{"formula": "Al4P2AsSb", "sg": "Pmm2", "case": "-3% biaxial strain in the (010) plane", "xc": "DFT-PBEsol", "strain energy per atom [meV atom⁻¹]": 19.58, "mean biaxial stress (tension positive) [GPa]": -4.462}
{"formula": "WSe2", "case": "sheet, +6% uniaxial strain in its plane, at right angles to a shortest lattice vector", "xc": "DFT (LDA)", "work function Φ [eV]": 5.1}
{"formula": "PbSnF2Br2", "sg": "P4mm", "case": "on the lattice of PbSnF2Cl2", "xc": "DFT (LDA)", "hole effective mass mh* harmonically averaged over directions [m_e]": 1.435}
{"formula": "WZn₃S₆", "sg": "No. 225", "xc": "HSEsol", "theoretical band gap [eV]": 0.0}
{"formula": "AlIrBi₂O₆", "sg": "No. 123", "xc": "vdW-DF-cx", "volume [Å^3/atom]": 12}
{"formula": "W₆Nb", "sg": "No. 69", "case": "-3% axial strain in the [100] direction", "xc": "PET-MAD-S 1.6 (machine-learned potential)", "strain energy per atom [meV atom⁻¹]": 13.99, "σ_uniaxial (tensile > 0) [GPa]": -9.217}
{"formula": "TiO₂(B)", "sg": "No. 12", "case": "uniaxially strained by -3% along [010], zero transverse strain", "xc": "DFT-r2SCAN", "remark": "doubtful", "hole effective mass mh* harmonically averaged over directions [m_e]": 3.283, "experiment": "unstrained TiO2 (anatase, I41/amd): hole mass = 0.8 m_e (298 K)"}
{"formula": "Ti2NbCN2", "sg": "Amm2", "case": "-0.5% biaxial strain in the (100) plane", "xc": "DFT-r2SCAN", "D(E) averaged from about 0.4 eV below to about 0.4 eV above EF [states/eV per atom]": 0.364, "strain energy per atom [meV atom⁻¹]": 1.322, "mean biaxial stress (tension positive) [GPa]": -3.768}
{"formula": "InLu₃N₄", "sg": "No. 15", "xc": "DFT-PBEsol", "crystallographic density Dx [g/cc]": 11.13, "mean distance to the closest neighbouring atom [angstrom]": 2.320, "a-axis length [angstrom]": 11.46, "b [angstrom]": 6.657, "c-axis lattice parameter [angstrom]": 5.765, "lattice angle β of the conventional cell [°]": 109.3}
{"formula": "ordered Hg₀.₇₅Zn₀.₂₅", "sg": "No. 225", "xc": "DFT-PBE", "remark": "doubtful: it includes the strain energy of another functional's geometry", "formation energy [eV atom⁻¹]": 0.1}
{"formula": "ordered CuIn₀.₅Ga₀.₅O₂", "sg": "No. 12", "xc": "DFT (LDA)", "remark": "without LO-TO splitting", "highest-frequency Γ mode without LO–TO splitting [cm⁻¹]": 699}
{"formula": "A-type Y₂O₃", "case": "+1% biaxial strain parallel to (0001)", "xc": "revPBE", "hole effective mass mh* harmonically averaged over directions [m_e]": 0.937, "strain energy per atom [meV atom⁻¹]": 2.012, "mean biaxial stress (tension positive) [GPa]": 2.561}
{"formula": "ordered Zn₀.₂₅Cd₀.₇₅S", "sg": "No. 215", "case": "ordered P4̄2m structure", "xc": "PET-MAD-S 1.6 (machine-learned potential)", "E − E(P4̄3m ordering) [meV atom⁻¹]": 0.000}
{"formula": "ordered Mg₀.₇₅Hg₀.₂₅S₀.₂₅Te₀.₇₅", "sg": "No. 25", "case": "+0.5% axial strain in the [100] direction", "xc": "LAK", "theoretical band gap [eV]": 1.8}
{"formula": "AlMoTi₂", "sg": "No. 225", "xc": "rev-vdW-DF2", "volume [Å^3/atom]": 16}
{"formula": "ordered Hf₀.₅Zr₀.₅O₂", "sg": "No. 115", "case": "[110]–[001] shear strain: +1.12%", "xc": "PW91", "remark": "doubtful", "hole effective mass mh* harmonically averaged over directions [m_e]": 1.301}
{"formula": "PNbS4", "sg": "I-4", "case": "+2% biaxial strain in the (001) plane", "xc": "DFT-PBEsol", "remark": "without LO-TO splitting", "highest-frequency Γ mode without LO–TO splitting [cm⁻¹]": 436}
{"formula": "Sr₂SiCO₆", "sg": "No. 155", "xc": "DFT-PBE", "crystallographic density Dx [g/cc]": 3.263, "mean distance to the closest neighbouring atom [angstrom]": 1.656, "a-axis length [angstrom]": 5.485, "c-axis lattice parameter [angstrom]": 18.24, "mean Sr-site bond distance (CN = 6) [angstrom]": 2.554}
{"formula": "pyrite-type ZnSe₂", "xc": "PBE+D3(BJ)", "B0 [GPa]": 67}
{"formula": "Ti2HgCd", "sg": "Fm-3m", "xc": "revTPSS", "remark": "doubtful: it includes the strain energy of another functional's geometry", "formation energy [eV atom⁻¹]": 0.0}
{"formula": "ZnPdPtCo", "sg": "No. 25", "case": "+1% biaxial strain parallel to (100)", "xc": "DFT-PBEsol", "remark": "doubtful: it includes the strain energy of another functional's geometry", "strain energy per atom [meV atom⁻¹]": 11.72}
{"formula": "InBSBr₄", "sg": "No. 216", "xc": "DFT-PBE", "lowest ω_opt(Γ) (< 0 if imaginary) [cm⁻¹]": -79.48}
{"formula": "InVSi2S2", "sg": "P4mm", "xc": "DFT-PBEsol", "D(E) averaged from about 0.2 eV below to about 0.2 eV above EF [states/eV per atom]": 0.481, "spin polarization ratio near the Fermi energy [%]": 45.86, "max. atomic spin moment ms [μ_B]": 0.721}
{"formula": "PbTiCa₂O₆", "sg": "No. 225", "xc": "SCAN", "volume [Å^3/atom]": 13}